* NaSr3SbO6 (space group R-3c): DFT-r2SCAN ε∞ 3.38, lowest optical phonon frequency ω_opt(Γ) 104 cm-1, maximum phonon frequency ω_max at Γ (with NAC) 644 cm-1